Computed values

crystal & space group & system & method & remark & result \\
\hline
amorphous In-Ga-Zn-O (In:Ga:Zn = 2:1:2) & - & Zn atom (bonded to 4 O; 3.85 Å from the defect) at an O vacancy (charge +2; the missing O was bonded to 3 In and 1 Zn; nearest metals In at 2.1 Å, Zn at 2.1 Å, In at 2.3 Å, In at 2.7 Å and In at 3.3 Å) & r2SCAN & not checked against measurements; a learned potential made the glass; without the cell's charged background, about 0.2 eV higher per unit of positive charge; with the core hole its sign may differ & initial-state Zn 1s binding energy relative to the average for zinc in the defect-free film 0.17 eV; initial-state zinc 1s core-electron binding energy minus that of the same atom without the defect 0.25 eV \\
amorphous Ga-Zn-O with Ga:Zn = 1:5 & - & O atom (bonded to 1 Ga and 3 Zn; 2.57 Å from the defect) at an O vacancy (charge 0; the missing O was bonded to 1 Ga and 2 Zn; nearest metals Ga at 1.6 Å, Zn at 1.7 Å, Zn at 2.4 Å, Zn at 2.8 Å and Zn at 2.8 Å) & HSE06 on r²SCAN geometries & such values missed their lab check; a learned potential made the glass & ¹⁷O quadrupole coupling constant (C_Q) 2.22 MHz \\
Zr at the Σ3 (111)[1-10] symmetric tilt grain boundary in fcc Cu & - & one solute atom per 0.66 nm² & r2SCAN & not checked against measurements & segregation energy to the free surface, referenced to a substitutional solute in bulk Cu, most favourable site on either fracture surface (negative favours segregation) -0.38 eV \\
free-standing h-BN monolayer with one CO2 molecule on it and a four-atom pore (one N and its three neighbours removed) whose 6 edge atoms are replaced by O & - & - & r²SCAN+rVV10 & - & ZPE corr. at the pass-through TS vs. free gas 0.040 eV \\
gaseous Ru(O)H & - & name: hydridooxoruthenium & ωB97M-V//ωB97X-D3(BJ) & - & spin degeneracy of the electronic ground state 4 \\
(100) 180° DW in polar Pca21-phase HfO2 & - & with the tetragonal pattern reversed and the polar layers in register & r2SCAN & not checked against measurements & γDW 299.2 mJ/m²; energy barrier for collective wall migration by one step (O remains in its cation tetrahedron) 999.7 mJ/m²; polarisation jump ΔP across the wall, oxygen not leaving its cation tetrahedron 104.2 μC cm⁻² \\
dissociation of adsorbed cyclo[C(CHCH)CHCHCHCH] into cyclo[C(CHCH)CCHCHCH]* and H* on Rh(211) & - & - & harmonic transition-state theory on rev-vdW-DF2 & this method missed its lab check on barriers & 200 °C forward rate constant, log10(k/s⁻¹) 9.0; 300 °C forward rate constant, log10(k/s⁻¹) 9.8; 400 °C forward rate constant, log10(k/s⁻¹) 10.3; 300 °C reverse rate constant per site at unit coverages, log10(k/s⁻¹) 7.2 \\
titanium (Ti) & P63/mmc & Si randomly substituted for Ti, 3.1 for every 100 atomic sites of the perfect crystal & PBEsol & - & density ρ 4.74 g/cc; ΔV/V0 vs. the defect-free crystal with equal site count (uncertainty ≥ 0.5 percentage points) -1.1 % \\
ZrO2 in the monoclinic P21/c phase, Nb substituting on 3.12% of cation sites and N on 1.56% of anion sites & - & fully relaxed, single Zr31NbO63N SQS & LDA & - & ⟨ε^S⟩, static relative permittivity 20.0; lowest eigenvalue of the clamped static dielectric tensor 16.1; intermediate principal value of the clamped static dielectric tensor 21.1; maximum principal static dielectric constant, strain-clamped 22.8 \\
tetragonal P42/nmc HfO2 with Sn substituting 37.5% of the cations & - & fully relaxed, single Hf20Sn12O64 SQS & r2SCAN & the same calculation in r2SCAN+rVV10 missed its lab check; the tetragonal cell is distorted, and is tetragonal only on average; linear only in small fields & ⟨ε^S⟩, static relative permittivity 31.3; lowest eigenvalue of the clamped static dielectric tensor 16.2; intermediate principal value of the clamped static dielectric tensor 35.8; maximum principal static dielectric constant, strain-clamped 42.0 \\
polar orthorhombic (Pca21) Hf0.5Zr0.5O2 with Zn on 3.12% of the cation sites and compensating vacancies on 1.56% of the O sites & - & fully relaxed, single Zr16Hf15ZnO63 SQS & PBEsol & not checked against measurements & one third of the trace of the optical dielectric tensor 5.29 \\
an isolated pair of neutral Ne and Ir atoms & - & lowest electronic state found, relative to the separate atoms & scalar-relativistic CCSD(T) & not checked against measurements & two-body interaction energy at 0.7 Å separation 353.0 eV; two-body interaction energy at 0.8 Å separation 213.3 eV \\